orthorhombic ordered GaP₀.₂₅As₀.₇₅ (Pmm2) was studied in DFT-PBEsol, where its effective mass of electrons equals 0.05 m_0. As measured, GaP0.25As0.75 (alloy, F-43m) has an electron mass of 0.15 m_e (5.7e+18 carriers per cm³, 300 K, n-type, reflectivity and Faraday rotation). Within DFT-PBE, rhombohedral ordered SnS₁.₇₅Se₀.₂₅ (R3m) (uniaxial ε_[0001] = +2%, ε⊥ = 0) is found to have an effective mass of electrons of 0.45 m_0.